Computed values

Compound & Symmetry & System & Theory & Remark & Result \\
\hline
LaLuY$_{2}$O$_{6}$ & P3m1, trigonal & periodic 2/2 multilayer & DFT (PBE) & - & mean atomic volume 14.2 Å³/atom \\
ZrSSe & - & nanosheet & HSE06@PBE & - & ionization energy 6.26 eV \\
ordered Zn$_{0.5}$Cd$_{0.5}$Te & P3m1, trigonal & periodic 2/2 multilayer & HSE06@PBE & - & calculated E$_{g}$ 1.39 eV \\
SnSSe & - & nanosheet, 2L, parallel, top-layer S over bottom-layer Se & optB86b-vdW & - & interlayer binding energy of the bilayer 0.208 J m-2 \\
Ge$_{2}$SbBiSe$_{5}$ & - & nanosheet, two monolayers stacked with a 180° twist, selenium above antimony & r²SCAN+rVV10 & doubtful & ionization energy 5.18 eV \\
BaSrMoWO6 & P4/mmm & 2 + 2 superlattice & DFT (PBE) & - & E$_{form}$ -2.40 eV atom⁻¹ \\
cubic CsSnBr3 & Pm-3m & - & PET-MAD-S 1.6 (machine-learned potential) & - & mean atomic volume 39.5 Å³/atom \\
Bi$_{2}$Se$_{2}$Te & - & nanosheet, parallel-stacked bilayer, Se on top of Se & PBE+D3(BJ) & - & interlayer binding energy of the bilayer 0.218 J m-2 \\